Mg2Rh6C(111) surface (Fm-3m, cubic), 4.5 Å film; DFT-HSE06; density of states within about 0.2 eV of the Fermi level: 0.686 states/eV per atom
MnFe4 (I4/mmm); PET-OMat-S (machine-learned potential); elastic constant C44: 112.3 GPa; Poisson's ratio (Hill average): 0.288; longitudinal speed of sound in a polycrystal: 5.775 km/s; transverse speed of sound in a polycrystal: 3.151 km/s; elastic Debye temperature: 467.0 K
La2Pt4Al3Si (P-4m2, tetragonal); DFT-r2SCAN; lattice constant a: 4.332 Å; lattice constant c: 10.21 Å
Fe2Pd6Ag, thin (001)-oriented layer, about 8 Å thick (on the ordered crystal's own axes); rev-vdW-DF2; net magnetic moment: 0.96 μB per atom
Pd2Ni (Immm, orthorhombic); PET-OMat-S (machine-learned potential) (remark: without LO-TO splitting); highest zone-center phonon frequency: 206 cm⁻¹
La2Rh3CuGa4 (P-4m2, tetragonal), substitutional Pt on the Rh site (4-fold site), 8.33% Pt; DFT-r2SCAN; lattice constant a: 4.315 Å; lattice constant c: 10.12 Å; mean distance from the doped site to its 4 nearest neighbours: 2.512 Å; change in volume per atom: 0.368 %
Mg2SiO4 (P-3m1, trigonal); DFT-HSE06; theoretical widest gap near the Fermi level: 6.674 eV; theoretical gap between filled and empty levels: 6.674 eV [experimental value: Mg2SiO4 (forsterite, Pnma): band gap = 8.7 eV (300 K, normal-incidence specular reflectance)]
Ca2Pd6Ga (C2/m, monoclinic), substitutional Cu on the Pd site (11-fold site), 1 in 24; r2SCAN+SOC; density of states within about 0.4 eV of the Fermi level: 0.345 states/eV per atom
Sb4SeTe5, neutral Te-site vacancy (site 2 of 3) in a sheet, 20-atom cell; DFT-PBEsol; height between the outermost atoms: 7.303 Å; mean outward shift of the defect site's first shell of neighbours: -0.071 Å; largest shift of a host atom: 0.213 Å
In3Ga4AlAs8 (Amm2, orthorhombic), neutral H at an interstitial site, 32-atom cell, from the pure elements; SCAN+rVV10 (remark: doubtful: it includes the strain energy of another functional's geometry); formation energy: 1.54 eV
Mo3Ir (Pm-3n), Ta substituting for Mo, 16.7% Ta; PBEsol+DMFT; largest lasting moment of a d shell in the paramagnet: 0.143 μB; largest instantaneous moment of a d shell: 1.771 μB
MgZn5Ge3O12 (P1, triclinic); SevenNet-l3i5 (machine-learned potential); transverse speed of sound in a polycrystal: 2.601 km/s; elastic Debye temperature: 363.4 K
CaMgSi2P4(100) surface (I-4, tetragonal), 9.5 Å film; DFT-HSE06 (remark: doubtful: it includes the strain energy of another functional's geometry); surface energy: 0.85 J/m²
La6Te3SeS2(010) surface (C2/m, monoclinic), 12.9 Å film; DFT-r2SCAN; mean distance to the nearest neighbour: 3.000 Å; distance between the film's outermost nuclei: 11.37 Å; shortest distance between two atoms: 2.893 Å
Ca2Ag(100) surface (I4/mmm, tetragonal), 5.5 Å film; DFT-r2SCAN; work function: 3.17 eV
ScBiO4(001) surface (P2/c, monoclinic), 5.3 Å film; DFT-PBEsol; surface energy: 1.18 J/m²
CaMg11Pd (P-1), neutral He interstitial, 26-atom cell, from the pure elements; GAM (remark: doubtful: it includes the strain energy of another functional's geometry); formation energy: 1.58 eV
Y4PtIn3 (P4/mmm, tetragonal); vdW-DF3-opt2 (remark: doubtful: it includes the strain energy of another functional's geometry); formation energy: -0.72 eV per atom
HgZnS2 (Pmn21); DFT-PBEsol (remark: without LO-TO splitting); highest zone-center phonon frequency: 319 cm⁻¹
Sc4Pt2PdAg (R-3m), neutral Sc-on-Pt antisite, 32-atom cell, from the pure elements; vdW-DF3-opt2 (remark: doubtful: it includes the strain energy of another functional's geometry); formation energy: 3.19 eV
InRhO3(001) surface (Pnma, orthorhombic), 5.3 Å film; DFT-PBEsol; electron affinity: 5.10 eV
K3OBr (P4/mbm), (100) surface, 10.9 Å film; DFT-HSE06; theoretical smallest direct gap: 1.563 eV
Ag3Br5 (C2/m, monoclinic); DFT-r2SCAN; density of states within about 0.4 eV of the Fermi level: 0.416 states/eV per atom
Mn9Si2Ge (P-3m1); DFT-HSE06; theoretical band gap: 0.00 eV